DFT results

TASK predicts that hexagonal Ti3AlC2 (titanium aluminum carbide 312) (P6_3/mmc) has a density of states within about 0.4 eV of the Fermi energy of 0.274 states/eV per atom.

r2SCAN+SOC gives a Ga_Ge center in orthorhombic LaGe (lanthanum monogermanide) (Pnma) (6.25% Ga substitution) a density of states within about 0.4 eV of the Fermi energy of 0.741 states/eV per atom.